DFT results

compound	space group	case	method	remark	result
monoclinic ZrO$_2$	P2$_1$/c	gallium–vacancy defect pair (Ga$_{\mathrm{Zr}}$–V$_{\mathrm{O}}$), charge 0, spin 1/2, on the O site with 3 Zr at a mean 2.09 Å, about C1 symmetry, nucleus: O with 4 Zr at 2.11 to 2.28 Å, 4.97 Å from the atom with the most spin	PBEsol on HSE06 geometries	this charge is never the stable one	¹⁷O isotropic hyperfine coupling constant -5.86 MHz; axial component of the ¹⁷O hyperfine tensor, (A∥ − A$_{iso}$)/2 -1.01 MHz; eQV_zz/h at the ¹⁷O nucleus -0.72 MHz; spin density integrated over the atom's Voronoi cell 0.008 electrons
HfZrO$_4$	Pc	scandium at the hafnium position (Sc$_{\mathrm{Hf}}$), polar orthorhombic phase, Hf and Zr in alternate (001) planes, charge +1, spin 1, about C1 symmetry, nucleus: O with 1 Hf at 2.03 Å, 1 Sc at 2.14 Å and 1 Zr at 2.15 Å, 2.65 Å from the atom with the most spin	r2SCAN on HSE06 geometries	a lower, rearranged state exists; in a test radical the isotropic part was over 25% off the all-electron value	¹⁷O isotropic hyperfine coupling constant -9.01 MHz; axial component of the ¹⁷O hyperfine tensor, (A∥ − A$_{iso}$)/2 -5.61 MHz
β-Ga2O3	C2/m	Al on Ga's site next to Mg on Ga's site, charge +1, spin 1, on the Ga site with 6 O at a mean 2.00 Å and the Ga site with 6 O at a mean 2.00 Å, about C1 symmetry, nucleus: O with 2 Ga at 1.92 to 2.11 Å and 1 Mg at 2.14 Å, with the most spin	PBEsol on HSE06 geometries	-	¹⁷O isotropic hyperfine coupling constant -11.5 MHz; axial component of the ¹⁷O hyperfine tensor, (A∥ − A$_{iso}$)/2 -41.0 MHz; eQV_zz/h at the ¹⁷O nucleus -7.01 MHz; spin density integrated over the atom's Voronoi cell 0.564 electrons
polar orthorhombic HfO$_2$	Pca2$_1$	scandium at the hafnium position (Sc$_{\mathrm{Hf}}$), charge 0, spin 1/2, about C1 symmetry, nucleus: O with 2 Hf at 2.02 to 2.11 Å and 1 Sc at 2.16 Å, 2.68 Å from the atom with the most spin	r2SCAN on HSE06 geometries	a lower, rearranged state exists; the electron may be partly the host's own; in a test radical the isotropic part was over 25% off the all-electron value	¹⁷O isotropic hyperfine coupling constant -9.34 MHz; axial component of the ¹⁷O hyperfine tensor, (A∥ − A$_{iso}$)/2 -10.8 MHz
rutile GeO2	P42/mnm	Fe on Ge's site, charge +1, spin 3/2, about D2h symmetry, nucleus: O with 3 Ge at 1.88 to 1.91 Å, 3.92 Å from the atom with the most spin, mean of 8 alike	DD-PBE0 on HSE06 geometries	-	¹⁷O isotropic hyperfine coupling constant -0.30 MHz; axial component of the ¹⁷O hyperfine tensor, (A∥ − A$_{iso}$)/2 -0.30 MHz; eQV_zz/h at the ¹⁷O nucleus 8.01 MHz; spin density integrated over the atom's Voronoi cell 0.002 electrons
zircon-type HfSiO$_4$	-	iron at the hafnium position (Fe$_{\mathrm{Hf}}$), charge -2, spin 2, about D2d symmetry, nucleus: O with 1 Si at 1.60 Å and 1 Hf at 2.03 Å, 2.39 Å from the atom with the most spin, mean of 4 alike	PBEsol on HSE06 geometries	-	¹⁷O isotropic hyperfine coupling constant -6.18 MHz; axial component of the ¹⁷O hyperfine tensor, (A∥ − A$_{iso}$)/2 -1.82 MHz; eQV_zz/h at the ¹⁷O nucleus -2.96 MHz; spin density integrated over the atom's Voronoi cell 0.038 electrons
α-Al$_2$O$_3$	R-3c	osmium at the aluminum position (Os$_{\mathrm{Al}}$), charge 0, spin 1/2, about C3 symmetry, nucleus: O with 4 Al at 1.84 to 1.99 Å, 4.39 Å from the atom with the most spin, mean of 3 alike	PBEsol on HSE06 geometries	-	¹⁷O isotropic hyperfine coupling constant -1.72 MHz; axial component of the ¹⁷O hyperfine tensor, (A∥ − A$_{iso}$)/2 -0.44 MHz; eQV_zz/h at the ¹⁷O nucleus 2.08 MHz; spin density integrated over the atom's Voronoi cell 0.002 electrons
cubic Y$_2$O$_3$	-	fluorine–nitrogen defect pair (F$_{\mathrm{O}}$–N$_{\mathrm{O}}$), charge +1, spin 1/2, about C1 symmetry, nucleus: O with 4 Y at 2.25 to 2.36 Å, 2.99 Å from the atom with the most spin	DD-PBE0 on HSE06 geometries	-	¹⁷O isotropic hyperfine coupling constant -2.75 MHz; axial component of the ¹⁷O hyperfine tensor, (A∥ − A$_{iso}$)/2 -2.45 MHz; eQV_zz/h at the ¹⁷O nucleus -0.64 MHz; spin density integrated over the atom's Voronoi cell 0.013 electrons